[r²SCANh] Ga15 N16 Sc1 [P3m1]: calculated Eg (with SOC) = 3.21 eV, mass per unit volume = 5.95 g cm⁻³, decomposition energy ΔEd (compound minus competing phases) = 37 meV atom⁻¹